Relaxed structures from a DFT study of one impact of a neutral 25 eV Ne atom on initially bare Si(100), with buckled dimers (p(2×2)), after adding 13.5 F per nm²; incident along the normal, aimed at a point 0.1 Å from the highest Si atom, on a line that passes 1.30 Å from F 0.8 Å above the top and 1.50 Å from F 0.6 Å above the top

They can include metastable forms, forms that only their symmetry keeps from distorting, and reference structures, such as a clean host or a free molecule. Many lattices were held, and may come from another functional. Learned potentials proposed many of the starting structures, and made any amorphous part.

A slab after an impact (32 F, 32 H and 112 Si atoms), relaxed in r2SCAN with the first 64 atoms held:
176
Lattice="10.8715 10.8715 0 -10.8715 10.8715 0 0 0 24.9" pbc="T T F"
H -1.903 3.509 2
H 3.515 3.532 2.007
H -0.791 4.621 2
H 4.622 4.638 2.007
H -4.622 6.233 2.007
H 0.791 6.251 2
H -3.515 7.339 2.007
H 1.903 7.362 2
H -7.338 8.945 2
H 3.533 8.945 2
H -1.92 8.968 2.007
H 8.951 8.968 2.007
H -6.227 10.056 2
H -0.814 10.074 2.007
H 4.644 10.056 2
H 10.057 10.074 2.007
H -10.057 11.669 2.007
H -4.644 11.687 2
H 0.814 11.669 2.007
H 6.227 11.687 2
H -8.951 12.775 2.007
H -3.533 12.798 2
H 1.92 12.775 2.007
H 7.338 12.798 2
H -1.903 14.381 2
H 3.515 14.404 2.007
H -0.791 15.492 2
H 4.621 15.51 2.007
H -4.622 17.105 2.007
H 0.791 17.123 2
H -3.515 18.211 2.007
H 1.903 18.234 2
Si 0 0 2.928
Si -2.718 2.718 2.928
Si 2.718 2.718 2.928
Si -5.436 5.436 2.928
Si 0 5.436 2.928
Si 5.436 5.436 2.928
Si -8.154 8.154 2.928
Si -2.718 8.154 2.928
Si 2.718 8.154 2.928
Si 8.154 8.154 2.928
Si -5.436 10.872 2.928
Si 0 10.872 2.928
Si 5.436 10.872 2.928
Si -2.718 13.589 2.928
Si 2.718 13.589 2.928
Si 0 16.307 2.928
Si -1.359 1.359 4.287
Si -4.077 4.077 4.287
Si 1.359 4.077 4.287
Si -6.795 6.795 4.287
Si -1.359 6.795 4.287
Si 4.077 6.795 4.287
Si -9.513 9.513 4.287
Si -4.077 9.513 4.287
Si 1.359 9.513 4.287
Si 6.795 9.513 4.287
Si -6.795 12.231 4.287
Si -1.359 12.231 4.287
Si 4.077 12.231 4.287
Si -4.077 14.948 4.287
Si 1.359 14.948 4.287
Si -1.359 17.666 4.287
Si 0.061 8.085 5.534
Si 2.756 5.403 5.627
Si -2.683 10.779 5.559
Si 8.132 10.892 5.635
Si -5.318 13.524 5.645
Si 5.419 13.599 5.595
Si 2.699 16.337 5.641
Si -0.004 19.037 5.564
Si -0.009 2.737 5.655
Si -2.721 5.439 5.697
Si -5.459 8.154 5.656
Si 5.399 8.18 5.656
Si -8.159 10.883 5.693
Si 2.718 10.895 5.699
Si -0.039 13.635 5.65
Si -2.727 16.325 5.706
Si -1.303 9.388 6.813
Si 1.356 6.788 6.924
Si -6.7 14.909 6.916
Si 4.082 14.955 6.936
Si -1.317 20.394 6.895
Si 1.359 1.427 7.042
Si -4.117 6.808 7.042
Si 6.764 6.865 7.031
Si -3.983 12.043 6.995
Si 1.321 12.312 6.997
Si 6.74 12.26 6.973
Si 1.326 17.75 6.952
Si -1.331 4.08 7.079
Si -6.837 9.456 7.066
Si 4.069 9.509 7.102
Si -1.295 15.023 7.107
Si -0.151 10.9 8.137
Si 5.378 5.457 8.329
Si -2.659 8.173 8.278
Si 8.201 8.24 8.288
Si 10.846 10.875 8.304
Si -8.063 13.664 8.339
Si 2.698 13.703 8.347
Si 0.071 5.493 8.387
Si 2.565 8.163 8.37
Si -5.413 10.783 8.353
Si 5.461 10.908 8.437
Si 8.115 13.562 8.364
Si 5.388 16.268 8.371
Si 0.09 16.434 8.411
Si 2.616 19.015 8.418
Si -2.265 11.797 8.713
Si -2.199 14.027 9.063
Si -3.55 9.972 9.545
Si 9.08 11.784 9.547
Si 1.917 4.606 9.592
Si 3.57 6.367 9.573
Si 7.379 10.04 9.568
Si -6.747 12.191 9.63
Si 3.611 17.221 9.608
Si -1.34 6.844 9.734
Si 1.069 9.55 9.669
Si 3.965 12.252 9.664
Si 6.752 14.883 9.738
Si 1.879 15.511 9.681
Si -1.393 17.732 9.706
Si -4.162 15.043 9.784
Si 1.207 20.402 9.782
F -1.116 14.425 10.216
Si 2.266 11.156 10.842
F 1.38 1.604 10.874
Si -2.984 5.678 10.914
Si -8.464 11.221 10.873
Si -5.495 13.582 11.004
Si 5.27 13.593 11.03
Si -3.101 16.718 10.968
F -4.123 6.813 11.051
F 6.649 7.007 11.071
Si -0.602 8.636 11.082
F 1.097 12.241 11.075
Si -0.526 19.405 11.078
F -0.481 3.535 11.301
F -5.891 8.761 11.251
F 4.694 8.829 11.265
Si -6.782 7.477 11.603
Si 3.939 7.461 11.593
Si 0.908 4.256 11.651
Si 8.278 9.683 11.705
Si -2.603 9.839 11.688
Si 9.178 11.789 11.935
F -6.52 14.428 11.894
F 4.394 14.646 11.868
Si 1.41 15.344 11.992
F 2.484 7.887 12.071
F -8.136 8.168 12.066
F 5.94 12.588 12.075
F -4.592 12.738 12.06
F 0.507 5.669 12.249
F 2.78 10.707 12.278
F -0.118 15.628 12.271
F -2.579 5.293 12.401
F -8.031 10.997 12.387
F -1.788 12.875 12.435
F -2.73 16.325 12.459
F 0.046 18.82 12.461
F -0.099 8.276 12.565
F 8.449 13.011 12.641
F -0.275 0.817 12.66
F -3.253 8.722 12.67
F 2.19 16.549 12.668
F 1.631 3.508 12.834
F -6.143 6.73 12.834
F 4.626 6.783 12.839
F 1.83 14.073 12.829
F 7.661 8.766 12.864
Si -2.607 11.766 13.264

A slab after an impact (30 F, 32 H and 111 Si atoms), relaxed in PBEsol with the first 64 atoms held:
173
Lattice="10.8715 10.8715 0 -10.8715 10.8715 0 0 0 24.9" pbc="T T F"
H -1.903 3.509 2
H 3.515 3.532 2.007
H -0.791 4.621 2
H 4.622 4.638 2.007
H -4.622 6.233 2.007
H 0.791 6.251 2
H -3.515 7.339 2.007
H 1.903 7.362 2
H -7.338 8.945 2
H 3.533 8.945 2
H -1.92 8.968 2.007
H 8.951 8.968 2.007
H -6.227 10.056 2
H -0.814 10.074 2.007
H 4.644 10.056 2
H 10.057 10.074 2.007
H -10.057 11.669 2.007
H -4.644 11.687 2
H 0.814 11.669 2.007
H 6.227 11.687 2
H -8.951 12.775 2.007
H -3.533 12.798 2
H 1.92 12.775 2.007
H 7.338 12.798 2
H -1.903 14.381 2
H 3.515 14.404 2.007
H -0.791 15.492 2
H 4.621 15.51 2.007
H -4.622 17.105 2.007
H 0.791 17.123 2
H -3.515 18.211 2.007
H 1.903 18.234 2
Si 0 0 2.928
Si -2.718 2.718 2.928
Si 2.718 2.718 2.928
Si -5.436 5.436 2.928
Si 0 5.436 2.928
Si 5.436 5.436 2.928
Si -8.154 8.154 2.928
Si -2.718 8.154 2.928
Si 2.718 8.154 2.928
Si 8.154 8.154 2.928
Si -5.436 10.872 2.928
Si 0 10.872 2.928
Si 5.436 10.872 2.928
Si -2.718 13.589 2.928
Si 2.718 13.589 2.928
Si 0 16.307 2.928
Si -1.359 1.359 4.287
Si -4.077 4.077 4.287
Si 1.359 4.077 4.287
Si -6.795 6.795 4.287
Si -1.359 6.795 4.287
Si 4.077 6.795 4.287
Si -9.513 9.513 4.287
Si -4.077 9.513 4.287
Si 1.359 9.513 4.287
Si 6.795 9.513 4.287
Si -6.795 12.231 4.287
Si -1.359 12.231 4.287
Si 4.077 12.231 4.287
Si -4.077 14.948 4.287
Si 1.359 14.948 4.287
Si -1.359 17.666 4.287
Si -0.005 2.731 5.645
Si 2.715 5.439 5.625
Si 0.006 8.148 5.554
Si 5.42 8.165 5.646
Si -2.72 10.872 5.629
Si 8.142 10.881 5.633
Si -5.428 13.584 5.573
Si -0.009 13.599 5.635
Si 5.442 13.581 5.588
Si 2.712 16.319 5.632
Si 0.008 19.018 5.559
Si -2.715 5.424 5.688
Si -5.457 8.158 5.651
Si -8.151 10.877 5.691
Si 2.734 10.873 5.691
Si -2.716 16.305 5.697
Si 1.331 6.83 6.917
Si -1.332 9.47 6.883
Si -4.103 12.248 6.945
Si -6.756 14.937 6.904
Si 4.105 14.94 6.917
Si 1.317 17.695 6.939
Si -1.316 20.367 6.88
Si 1.354 1.408 7.025
Si -4.118 6.792 7.014
Si 6.765 6.828 7.022
Si 1.348 12.272 7.001
Si 6.767 12.252 6.975
Si -1.316 4.073 7.07
Si -6.807 9.477 7.072
Si 4.102 9.494 7.083
Si -1.327 14.925 7.065
Si 0.002 10.812 8.238
Si -2.662 8.133 8.259
Si -5.39 10.876 8.344
Si -8.08 13.642 8.321
Si 2.743 13.659 8.308
Si -5.467 16.271 8.324
Si -2.659 19.067 8.266
Si -0.02 21.714 8.277
Si 0.081 5.493 8.371
Si 2.673 8.09 8.354
Si 5.484 10.895 8.42
Si -2.745 13.539 8.356
Si 8.155 13.543 8.364
Si 0.07 16.325 8.377
Si 5.399 16.259 8.352
Si 2.621 18.984 8.392
Si -3.544 9.939 9.444
Si -1.797 11.685 9.438
Si 7.389 10.006 9.527
Si 9.095 11.734 9.542
Si 1.919 4.582 9.564
Si 3.612 6.293 9.574
Si 1.887 15.442 9.613
Si 3.584 17.167 9.575
Si -1.323 6.845 9.708
Si 1.275 9.452 9.673
Si -6.781 12.202 9.662
Si 4.032 12.262 9.667
Si -4.107 14.905 9.68
Si 6.802 14.909 9.699
Si -1.348 17.682 9.66
Si 1.194 20.346 9.746
F 1.283 1.576 10.717
Si -8.532 11.199 10.828
Si 2.325 11.17 10.823
Si -3.036 16.607 10.848
Si -2.966 5.706 10.908
F 6.69 6.904 10.885
F 1.112 12.26 10.888
Si -0.495 8.634 10.99
Si -5.508 13.606 11.015
Si 5.33 13.651 11.006
Si -0.56 19.388 11.045
F -4.101 6.86 11.086
F -6.019 8.76 11.101
F -0.527 3.559 11.271
F 4.709 8.754 11.278
Si -2.179 10.324 11.262
Si -6.872 7.467 11.55
Si 0.899 4.223 11.623
Si 3.994 7.354 11.619
Si 8.228 9.628 11.677
F -6.478 14.59 11.85
F 4.468 14.747 11.825
Si 9.22 11.692 11.935
Si 1.293 15.117 11.863
F -0.283 14.876 11.985
F 2.623 18.984 12.05
F 6.023 12.683 12.083
F -4.632 12.761 12.065
F 0.552 5.653 12.243
F 2.566 7.75 12.218
F 2.732 10.838 12.334
F -2.56 5.277 12.397
F -8.198 10.996 12.38
F -2.708 16.269 12.378
F -0.105 8.273 12.511
F -0.04 18.848 12.477
F -0.221 0.631 12.648
F 1.627 16.479 12.63
F 8.56 12.942 12.675
F 2.023 13.967 12.685
F 1.579 3.389 12.79
F 4.769 6.631 12.802
F -6.206 6.791 12.821
F 7.586 8.715 12.839
F -2.476 10.626 12.812

A slab after an impact (32 F, 32 H and 112 Si atoms), relaxed in RPBE with the first 64 atoms held:
176
Lattice="10.8715 10.8715 0 -10.8715 10.8715 0 0 0 24.9" pbc="T T F"
H -1.903 3.509 2
H 3.515 3.532 2.007
H -0.791 4.621 2
H 4.622 4.638 2.007
H -4.622 6.233 2.007
H 0.791 6.251 2
H -3.515 7.339 2.007
H 1.903 7.362 2
H -7.338 8.945 2
H 3.533 8.945 2
H -1.92 8.968 2.007
H 8.951 8.968 2.007
H -6.227 10.056 2
H -0.814 10.074 2.007
H 4.644 10.056 2
H 10.057 10.074 2.007
H -10.057 11.669 2.007
H -4.644 11.687 2
H 0.814 11.669 2.007
H 6.227 11.687 2
H -8.951 12.775 2.007
H -3.533 12.798 2
H 1.92 12.775 2.007
H 7.338 12.798 2
H -1.903 14.381 2
H 3.515 14.404 2.007
H -0.791 15.492 2
H 4.621 15.51 2.007
H -4.622 17.105 2.007
H 0.791 17.123 2
H -3.515 18.211 2.007
H 1.903 18.234 2
Si 0 0 2.928
Si -2.718 2.718 2.928
Si 2.718 2.718 2.928
Si -5.436 5.436 2.928
Si 0 5.436 2.928
Si 5.436 5.436 2.928
Si -8.154 8.154 2.928
Si -2.718 8.154 2.928
Si 2.718 8.154 2.928
Si 8.154 8.154 2.928
Si -5.436 10.872 2.928
Si 0 10.872 2.928
Si 5.436 10.872 2.928
Si -2.718 13.589 2.928
Si 2.718 13.589 2.928
Si 0 16.307 2.928
Si -1.359 1.359 4.287
Si -4.077 4.077 4.287
Si 1.359 4.077 4.287
Si -6.795 6.795 4.287
Si -1.359 6.795 4.287
Si 4.077 6.795 4.287
Si -9.513 9.513 4.287
Si -4.077 9.513 4.287
Si 1.359 9.513 4.287
Si 6.795 9.513 4.287
Si -6.795 12.231 4.287
Si -1.359 12.231 4.287
Si 4.077 12.231 4.287
Si -4.077 14.948 4.287
Si 1.359 14.948 4.287
Si -1.359 17.666 4.287
Si 2.722 5.427 5.646
Si 0.025 8.124 5.578
Si -5.381 13.543 5.631
Si 5.433 13.588 5.63
Si 0.01 19.02 5.597
Si 0.001 2.731 5.684
Si -2.715 5.42 5.713
Si -5.462 8.158 5.676
Si 5.418 8.169 5.677
Si -8.165 10.881 5.707
Si -2.741 10.9 5.67
Si 2.724 10.88 5.725
Si 8.135 10.885 5.663
Si -0.016 13.605 5.661
Si -2.718 16.309 5.711
Si 2.713 16.321 5.66
Si -1.328 9.456 6.894
Si -6.755 14.913 6.939
Si -1.327 20.369 6.938
Si 1.352 6.818 6.981
Si 6.759 12.256 7.041
Si 4.077 14.931 6.993
Si 1.342 17.71 6.999
Si 1.349 1.401 7.1
Si -1.314 4.078 7.132
Si -4.149 6.757 7.062
Si 6.765 6.829 7.07
Si -6.825 9.483 7.102
Si 4.102 9.507 7.139
Si 1.323 12.27 7.07
Si -3.936 12.383 7.105
Si -1.311 14.959 7.095
Si -2.664 8.091 8.291
Si 0.012 10.747 8.319
Si -5.425 10.946 8.306
Si 2.785 2.787 8.413
Si 5.381 5.396 8.373
Si 2.702 8.077 8.439
Si 8.194 8.209 8.351
Si 10.834 10.834 8.375
Si 8.163 13.538 8.45
Si 2.69 13.679 8.424
Si 0.076 16.358 8.441
Si 0.083 5.509 8.468
Si 5.458 10.919 8.524
Si 5.373 16.24 8.463
Si 2.635 18.984 8.486
Si -2.435 13.708 8.763
Si -3.564 9.978 9.309
Si -1.829 11.57 9.499
Si 1.916 4.604 9.702
Si 3.64 6.305 9.698
Si 7.367 10.011 9.654
Si 9.095 11.742 9.685
Si -6.776 12.195 9.749
Si 3.568 17.163 9.728
Si -1.379 17.671 9.742
Si -1.336 6.877 9.821
Si 1.318 9.424 9.792
Si 3.981 12.294 9.804
Si -4.163 14.922 9.759
Si 6.801 14.887 9.815
Si 1.823 15.446 9.785
Si 1.168 20.313 9.857
F -1.32 14.301 10.017
F 1.296 1.5 10.887
Si -8.493 11.132 10.939
Si -2.953 5.684 11.041
Si 2.357 11.104 11.025
Si -3.032 16.548 10.968
F 6.743 6.902 11.112
F -3.556 9.752 11.137
Si -5.459 13.553 11.126
Si -0.431 8.619 11.175
Si 5.394 13.565 11.176
Si -0.604 19.347 11.188
F -4.077 6.849 11.294
F -6.058 8.76 11.309
F 1.032 12.052 11.278
F -0.456 3.523 11.49
Si -1.849 10.518 11.603
F 4.743 8.667 11.663
Si 0.991 4.175 11.83
Si 4.036 7.225 11.85
Si -6.895 7.439 11.758
Si 8.184 9.636 11.835
Si 9.202 11.693 12.117
F 6.09 12.409 12.082
F -4.494 12.649 12.103
F -6.38 14.462 12.108
Si 1.374 15.045 12.12
F 4.72 14.615 12.215
F 2.582 18.922 12.285
F -2.486 5.226 12.516
F 2.588 7.553 12.472
F 2.878 10.699 12.499
F -8.073 10.918 12.486
F -0.171 14.798 12.467
F -2.623 16.137 12.477
F 0.666 5.544 12.606
F -0.101 18.781 12.637
F -0.038 8.159 12.689
F 2.199 13.861 12.835
F -0.249 0.588 12.87
F 1.769 3.265 12.897
F 8.558 12.957 12.885
F 1.829 16.385 12.888
F 4.797 6.373 12.976
F -6.191 6.775 13.036
F 7.512 8.802 13.059
Si -2.58 11.099 13.962
F -1.278 11.968 14.424
